Calculated properties

Hexamethyldisilazane adsorbed on amorphous SiO₂ surface with an OH density of 4.1 nm⁻² (1.45 nm² surface unit cell, gas-phase pressure of 10 Pa) was studied in transition-state theory on rev-vdW-DF2//r²SCAN+rVV10 (remark: not checked against measurements; one patch of a glass that a learned potential made; the reference surface relaxed to a lower form; the slab has a lower form), where its log10 of the equilibrium fractional coverage by the intact molecule, ignoring reactions (250 °C) equals -4.9.